{"formula": "wurtzite gallium nitride", "case": "defect pair of Ge incorporated on the Ga sublattice and interstitial F, charge +1, spin 1/2, about C1 symmetry, nucleus: Ga with 4 N at 1.94 to 2.00 Å, 1.94 Å from the atom with the most spin", "xc": "DD-PBE0 on HSE06 geometries", "remark": "this charge is never the stable one", "⁶⁹Ga quadrupolar coupling constant CQ [MHz]": -17.9, "spin density integrated over the atom's Voronoi cell [electrons]": -0.006}
{"formula": "beta-Ga2O3", "sg": "C2/m", "case": "Be on Ga's site next to Ge on Ga's site, charge +1, spin 1/2, on the Ga site with 4 O at a mean 1.84 Å and the Ga site with 4 O at a mean 1.84 Å, about C1 symmetry, nucleus: Ga with 4 O at 1.84 to 1.87 Å, 3.35 Å from the atom with the most spin", "xc": "PBEsol on HSE06 geometries", "⁶⁹Ga quadrupolar coupling constant CQ [MHz]": 21.1, "spin density integrated over the atom's Voronoi cell [electrons]": 0.000}